Simulation summary

formula; space group; system; functional; remark; result; lab value
orthorhombic MgCuPCl; Pmm2; uniaxial [100] strain of +1.5%, laterally clamped; PW91; -; "N(E) within ~0.2 eV of EF 0.268 states/eV per atom; average vF 4.549 10⁵ m/s; ΔE vs. the undeformed cell 0.958 meV/atom; applied uniaxial stress (σ > 0 for tension) 0.746 GPa"; -
rhombohedral CuScAsCl; R3m; -; r²SCAN+rVV10; -; "N(E) within ~0.2 eV of EF 0.852 states/eV per atom; average vF 2.636 10⁵ m/s"; -
orthorhombic MnFePd3Ni3; Pmmm; uniaxial strain ε = +2.4% along [010]; r²SCAN+rVV10; -; "N(E) within ~0.2 eV of EF 0.485 states/eV per atom; spin polarisation near the Fermi level -43.49 %; largest local spin magnetic moment μ_spin 4.005 Bohr magnetons"; -
FeB-type TiSi; Pnma; +3% biaxial strain in the (010) plane; DFT (PBE); -; N(E) within ~0.2 eV of EF 0.371 states/eV per atom; -
Sr2TiCrTe6; P-3m1; -; RPBE; -; "N(E) within ~0.2 eV of EF 0.567 states/eV per atom; spin polarisation near the Fermi level 9.19 %; largest local spin magnetic moment μ_spin 2.548 Bohr magnetons"; -
monoclinic TiW; P2_1/m; +1.5% biaxial (001) strain at constant perpendicular cell length; DFT (LDA); -; "N(E) within ~0.2 eV of EF 1.190 states/eV per atom; average vF 3.332 10⁵ m/s; ΔE vs. the undeformed cell 9.373 meV/atom; half-trace of the in-plane stress tensor (compression negative) 6.738 GPa"; -
orthorhombic Ba2Sn3; Immm; -; DFT (PBEsol); -; N(E) within ~0.2 eV of EF 0.567 states/eV per atom; -
tetragonal Mn2Ir3Cu3; P-4m2; at 15 gigapascals; DFT (PBE); -; "N(E) within ~0.2 eV of EF 0.677 states/eV per atom; spin polarisation near the Fermi level 35.64 %; largest local spin magnetic moment μ_spin 2.940 Bohr magnetons"; -
orthorhombic NbTiSi4; F222; at the lattice parameters of HfTiSi4; DFT (PBE); -; N(E) within ~0.2 eV of EF 0.271 states/eV per atom; -
hexagonal TaMoS4; P-6m2; -; PW91; -; N(E) within ~0.2 eV of EF 0.386 states/eV per atom; -
tetragonal HfSnSe4; P4/mmm; -; DFT (LDA); -; N(E) within ~0.2 eV of EF 0.613 states/eV per atom; -
cubic K2WAgBr6; Fm-3m; at 2 gigapascals; vdW-DF-C09; -; N(E) within ~0.2 eV of EF 1.088 states/eV per atom; -
Fe3Pt2Ni3; Pmmm; -; DFT (r2SCAN); -; "N(E) within ~0.2 eV of EF 0.505 states/eV per atom; spin polarisation near the Fermi level -46.82 %; largest local spin magnetic moment μ_spin 3.242 Bohr magnetons"; -
cubic SrMnO3; -; at 4.5 gigapascals; DFT (LDA); -; "N(E) within ~0.2 eV of EF 0.494 states/eV per atom; spin polarisation near the Fermi level 80.41 %; largest local spin magnetic moment μ_spin 2.394 Bohr magnetons"; SrMnO3 (cubic, Pm-3m) at ambient pressure: ordered moment 2.6 μB (for Mn, 77 K)
cubic AgAu2Sn; F-43m; -; DFT (PBE); -; "N(E) within ~0.2 eV of EF 0.276 states/eV per atom; average vF 9.330 10⁵ m/s"; -
hexagonal MnTe; P6_3/mmc; at 4 gigapascals; DFT (PBE); doubtful; N(E) within ~0.2 eV of EF 0.457 states/eV per atom; -
1T-TiSe2; -; (0001) biaxial strain, ε = -1%; DFT (r2SCAN); -; "N(E) within ~0.2 eV of EF 0.255 states/eV per atom; average vF 4.204 10⁵ m/s"; -
cubic MnFe3; Pm-3m; -; DFT (r2SCAN); doubtful; "N(E) within ~0.2 eV of EF 1.475 states/eV per atom; average vF 2.918 10⁵ m/s"; -
orthorhombic Sn2TiTaO6; Pmm2; (001) biaxial strain, ε = -1%; DFT (PBEsol); -; "N(E) within ~0.2 eV of EF 0.361 states/eV per atom; ΔE vs. the undeformed cell 2.986 meV/atom; half-trace of the in-plane stress tensor (compression negative) -3.429 GPa"; -
trigonal Ga3PAsSb; P3m1; -; DFT (PBEsol); doubtful; N(E) within ~0.2 eV of EF 0.031 states/eV per atom; -
tetragonal NbZrO4; P-4m2; -; rSCAN; -; N(E) within ~0.2 eV of EF 0.645 states/eV per atom; -
TaNbW2C2N2; Pmm2; +4.5% biaxial strain in the (001) plane; DFT (LDA); -; N(E) within ~0.2 eV of EF 0.095 states/eV per atom; -
V2AlC MAX phase; P63/mmc; +3% uniaxial strain along [0001]; DFT (LDA); -; "N(E) within ~0.2 eV of EF 0.556 states/eV per atom; ΔE vs. the undeformed cell 9.320 meV/atom; applied uniaxial stress (σ > 0 for tension) 8.523 GPa"; -
monoclinic CuZn4; C2/m; uniaxial strain ε = +3% along [100]; DFT (PBE); -; "N(E) within ~0.2 eV of EF 0.195 states/eV per atom; applied uniaxial stress (σ > 0 for tension) 3.811 GPa"; -